r2SCAN+rVV10//rev-vdW-DF2 gives an adlayer of CN on Al-terminated RuAl(100) (1.07 nm² cell) (remark: not checked against measurements; at best metastable in rev-vdW-DF2; may be far too high, as forms that rebuild the surface were set aside) a ΔEf per adsorbate at θ = 14.9 nm⁻² (ref. CH4(g), NH3(g), H2(g)) of 3.51 eV. RPBE//rev-vdW-DF2 gives an adlayer of CH on Mo/Si-terminated tetragonal MoSi2(110) (1.25 nm² cell) (remark: not checked against measurements; the surface itself rearranges) a mean formation energy per adsorbate at 8.8 per nm², against CH4(g) and H2(g) of 1.90 eV.